First-principles data

| Compound | Space group | Case | Method | Remark | Result |
|---|---|---|---|---|---|
| wurtzite AlN | - | boron in an interstitial position, q = +1, defect density 1×10²⁰ cm⁻³, without phonon-carrier scattering, orientational average | PBEsol (partly with r2SCAN force constants) + T-matrix and Boltzmann transport | the same calculation in r2SCAN missed its lab check on dopants that give free carriers; the defect's scattering is probably a little low | lattice thermal conductivity at room temperature with defect scattering from force-constant changes only (defect mass neglected) 153 W/m-K |
| loss of one H atom from adsorbed CH3CH2CH2 to the surface, forming CH3CHCH2* and H*, on Si-terminated MoSi2(112) in the tetragonal phase | - | - | harmonic transition-state theory on r2SCAN+rVV10//rev-vdW-DF2 | the same calculation in rev-vdW-DF2 missed its lab check on barriers; the barrier may be too low, as DFT didn't follow the whole path | log10 of the forward rate coefficient in s⁻¹ at 200 °C -4.7; log10 of the forward rate coefficient in s⁻¹ at 300 °C -1.5; log10 of the forward rate coefficient in s⁻¹ at 400 °C 0.7; base-10 logarithm of the per-site reverse rate constant in s⁻¹ at 300 °C and unit coverages -0.1 |
| Pca2₁ HfO2 with 12.5% Nd on cation sites, compensated by vacancies on 3.12% of O sites | - | zero pressure, single Hf28Nd4O62 SQS realization, lowest switching path found with all atoms free to move independently, 32 f.u. | DFT (LDA) | not checked against measurements; the polar phase is strongly distorted | energy barrier for polarization reversal 68.2 meV per formula unit |
| gas-phase dissociation Rh(NH2)(chd)⁺ → Rh(NH2) + chd⁺ | - | chd: 1,3-cyclohexadiene | ωB97M-V//ωB97X-D3(BJ) | not checked against measurements | dissociation energy D_0 3.55 eV |
| hydroxylated α-Al2O3(0001) surface (15.3 bridging OH nm⁻²) | - | reaction O-H* + O-AlEt2* → (O)2AlEt* + C2H6 (later ligand exchange; following O-H* + AlEt3 → O-AlEt2* + C2H6; the grafted Al is bonded to one O and one OH of the surface), periodic surface cell, 1.37 nm² | RPBE//r2SCAN+rVV10 | r2SCAN+rVV10 missed its lab check on barriers | activation energy 0.73 eV; reverse activation energy from the adsorbed products 2.30 eV |
| a-SiO2 (4.1 OH/nm²) | - | reaction O-[C4H12NSi]* + AlMe3 → O-AlMe2* + [C4H12NSi]Me (AlMe3 = trimethylaluminium) at a full inhibitor layer of bis(dimethylamino)dimethylsilane (bound by SiMe2(NMe2)2 + H* → SiC4H12N* + C2H7N; 2.1 per nm²), 1.45 nm² supercell, gas pressure 10 Pa | transition-state theory on ωB97M-V//r2SCAN+rVV10 | not checked against measurements; one patch of a glass that a learned potential made; other bonds change too; the slab has a lower form; with estimated vibrations | log10(net TOF / s⁻¹) at 150 °C, without competing reactions -10.3; log10(net TOF / s⁻¹) at 250 °C, without competing reactions -8.0; log10(net TOF / s⁻¹) at 350 °C, without competing reactions -6.9 |
| low-density a-InGaZnO4 model with ρ = 5.53 g·cm⁻³ | - | O atom (bonded to 2 In and 2 Ga; 3.70 Å from the defect) at interstitial H (charge -1; as H on metal; nearest metals Ga at 1.6 Å, Zn at 2.0 Å, Ga at 2.6 Å, Zn at 3.1 Å and In at 3.2 Å) | HSE06 on r2SCAN geometries | such values missed their lab check; a learned potential made the glass; usually not the lowest form at this charge | ¹⁷O quadrupole coupling C_Q (eQV_zz/h) 4.37 MHz |
| the reactant complex of the gas-phase abstraction GaF3 + CH3 → GaF2 + CH3F | - | doublet | r2SCAN-D4//ωB97X-D3(BJ) | not checked against measurements | enthalpy minus the summed enthalpies of the isolated reactants, all at 298 K -57.3 kJ/mol |
| *CH3CCHC(CH3)O → *CH3CCHC(CH2)O + *H on the Co/Si-terminated CoSi(100) facet | - | - | harmonic transition-state theory on r2SCAN+rVV10//rev-vdW-DF2 | the same calculation in rev-vdW-DF2 missed its lab check on barriers; the slab's lower magnetic state isn't used | log10 of the forward rate coefficient in s⁻¹ at 200 °C 8.0; log10 of the forward rate coefficient in s⁻¹ at 300 °C 8.9; log10 of the forward rate coefficient in s⁻¹ at 400 °C 9.5; base-10 logarithm of the per-site reverse rate constant in s⁻¹ at 300 °C and unit coverages 10.9 |
| CHF3 adsorbed on Rh(111) | - | - | optB88-vdW//rev-vdW-DF2 | the same calculation in rev-vdW-DF2 missed its lab check | chemisorption or physisorption energy (negative if bound) -0.25 eV; formation energy referenced to gas-phase HF, CH4 and H2 1.73 eV |
| Ni3Al | Pm-3m, No. 221 | fluorine in an interstitial position, F absorbed from F2 gas into its preferred site, coordinated to 1 Al and 3 Ni | DFT (r2SCAN) | not checked against measurements; run without spin, though r2SCAN would give the crystal moments | solution energy E_sol excluding zero-point energy 0.75 eV; E_sol (with ZPE) 0.80 eV |
| formation of one gas-phase Mo2F8O2 molecule from 2 formula units of solid MoOF4 | - | polymeric chains, space group P21/c, 8 formula units in the primitive cell | rev-vdW-DF2 | this method missed its lab check on differences between like compounds; this functional's sublimation energies depend on the pseudopotentials | static sublimation energy without vibrational contributions 74.0 kJ/mol; molar enthalpy of sublimation at T = 298 K 69.1 kJ/mol |
| amorphous multicomponent oxide with In, Ga and Zn cations in a mole ratio of 3:1:1 | - | O atom (bonded to 3 In and 1 Ga; 2.98 Å from the defect) at an O vacancy (charge 0; the missing O was bonded to 3 In; nearest metals In at 1.7 Å, In at 1.8 Å, In at 2.2 Å, In at 3.2 Å and Ga at 3.6 Å) | DFT (r2SCAN) | such values missed their lab check; a learned potential made the glass | ¹⁷O quadrupole coupling C_Q (eQV_zz/h) -2.62 MHz; quadrupole asymmetry parameter η 0.12 |
| H interstitial at Si3N4/polar Al0.25Ga0.75N interfaces | - | 1.2 Å into the Al0.25Ga0.75N from interface 1, the metal face, (0001), of Al0.25Ga0.75N against Si3N4, bonded to 1 N at charge +1, bonded to 2 Al + 1 Ga at charge -1, Fermi level at the VBM of Al0.25Ga0.75N, against H2 molecules | DFT (r2SCAN) | one site in one model; its depth differs with its charge; not checked against measurements | formation energy for a defect charge of -1 4.43 eV |
| Ru(0001)-(1×1)-H with H in all fcc hollows | - | N atom (in C6H19N2Si, which has no bond to the surface; bonded to 2 C and Si) of reacted SiMe2(NMe2)2 (turned into C6H19N2Si (with H from the slab, with no bond to the surface)), 0.99 nm⁻² coverage | RPBE ΔSCF on r2SCAN+rVV10 geometries | not checked against measurements; other products may be lower; the hole is probably overscreened in this small cell; a charge-transfer final state, so the main line may lie higher | ΔBE(N 1s) vs. N bonded to 2 C and Si in Me2Si(NMe2)2(g) after adding Φ of the adsorbate-free surface 1.54 eV |
| cubic perovskite SrTiO3 | - | substitutional tungsten on the strontium site, Δμi = 0 for all elements, relative to the elemental phases | r2SCAN with HSE06 band edges | not checked against measurements | E_form (EF at midgap) 1.70 eV; thermodynamically stable charge state at EF = E_VBM + Eg/2 4 e |